* Hf-Fe-Pt compound HfFe4Pt [F-43m, no. 216], spins up-up-down-down: BEEF-vdW computed band gap 0.00 eV
* Ga2Al2Te5Se [P1, no. 1]: PET-OMat-S (machine-learned potential) formation energy -0.44 eV/atom
* Na-Ba-Cd-Bi compound NaBaCdBi [F-43m, no. 216]: LAK V/N 36.5 Å³ per atom
* Ag-Cu compound AgCu3 [Pmmn, no. 59]: PBEsol V/N 12.7 Å³ per atom
* CoCuAs (cobalt copper arsenide) [F-43m, no. 216]: WC computed band gap 0.00 eV
* RaMnTeO6 [P312, no. 149], at 6 GPa: HSE12s computed band gap 4.09 eV
* Cr2PtB2 [Immm]: MACE-MPA-0 (machine-learned potential) (remark: not the ground state) formation energy -0.21 eV/atom
* B4P3As [I-42m]: DD-RSH-CAM computed lowest direct band-gap energy E_dir 2.023 eV